Simulation summary

HISS gives Ga3BN3P in P3m1 a calculated band-gap energy of 1.97 eV.

r²SCAN gives MoCo2 in Cmcm (remark: doubtful: it includes the strain energy of another functional's geometry) an E_form of 0.21 eV atom⁻¹.

evGW0@r2SCAN gives ScAlN2 in R3m a calculated widest band gap in the vicinity of the Fermi level of 3.932 eV and a calculated highest occupied to lowest unoccupied eigenvalue gap of 3.932 eV.

HSE06 predicts that YCo3Ga2 in P6/mmm has an average DOS within approximately ±0.4 eV of the Fermi level of 0.348 states/eV per atom, a near-E_F spin polarization of -13.85 % and a highest spin moment of any atom of 1.987 μ_B.

GAM predicts that the (001) face of Na3LiWO5 in P-1 (film 14.1 angstroms in thickness) has a calculated band-gap energy of 3.41 eV.

N12 predicts that the neutral V(Co) defect (next to 6 Co and 6 Ni) in Co5Ni4 in I4/mmm (supercell of 27 atoms) has an average DOS within approximately ±0.4 eV of the Fermi level of 1.213 states/eV per atom, a near-E_F spin polarization of -62.46 %, a total spin moment per cell of 29.18 μ_B and a highest spin moment of any atom of 1.672 μ_B.

SevenNet-0 (machine-learned potential) gives the Se(N) defect in TiZrCN in R3m (1 out of 7) a substitution energy E_sub of 2.76 eV.

HSE06+D3(BJ) predicts that HgGaTeI in P3m1 has a G_Hill of 15.64 GPa, a Young's modulus (Voigt–Reuss–Hill average) of 39.35 GPa, a C11 of 61.57 GPa, a C12 of 15.89 GPa, a C13 of 14.34 GPa and a C33 of 38.35 GPa.

PET-OMat-S+D3(BJ) (machine-learned potential) predicts that the neutral V(P) defect (site 2 of 3) in Ga3P2As in C222 (relative to the pure elements, supercell of 24 atoms) has a defect formation enthalpy ΔH_f of 3.16 eV.

PBEsol predicts that the Pb(In) defect in InGaAl2O6 in R3m (1 out of 4) (remark: doubtful) has a total spin moment per cell of 0.125 μ_B and a highest spin moment of any atom of 0.025 μ_B.

BEEF-vdW predicts that the neutral V(Ta) defect (4-fold site) in Ta4IrC2 in Cmcm (relative to the pure elements, supercell of 42 atoms) (remark: doubtful: it includes the strain energy of another functional's geometry) has a defect formation enthalpy ΔH_f of 4.62 eV.

HSEsol predicts that the (110) face of Y4TaN5 in I4 (film 5.3 angstroms in thickness) has a calculated band-gap energy of 0.00 eV.

r²SCAN gives Zr3Zn3N in Fd-3m an average DOS within approximately ±0.4 eV of the Fermi level of 0.606 states/eV per atom.

r²SCAN predicts that the (001) face of Li2SnF6 in P4_2/mnm (film 4.6 angstroms in thickness) has a VBM depth below vacuum of 9.21 eV.

PBEsol gives the neutral V(Ti) defect in HfTiCu2Ge4 in P4mm (supercell of 32 atoms) an average DOS within approximately ±0.4 eV of the Fermi level of 0.413 states/eV per atom.

PET-OMat-S (machine-learned potential) gives Sc2FeIn in P4/mmm a K_0 of 82 GPa.